When a neutral Au-on-Sc antisite in ScNi2Au in P4/mmm (32-atom cell) is calculated with DFT-HSE06, the average DOS within approximately ±0.4 eV of the Fermi level is 0.121 states/eV per atom.
We ran optB88-vdW on Pb_Al (next to 3 N) in Al3Ga3N4As2 in No. 156 (1 of 9 replaced) and found that its average DOS within approximately ±0.4 eV of the Fermi level is 0.090 states/eV per atom.
We ran SCAN+rVV10 on the (110) surface of Ti3Al7 in C2/m (3.7 Å film) (remark: doubtful: it includes the strain energy of another functional's geometry) and found that its surface formation energy is 2.00 J/m².
We ran rev-vdW-DF2 on a (100)-oriented intermetallic CuZn2Al surface in No. 139 (7.5 Å thick) and found that its electron work function is 4.62 eV.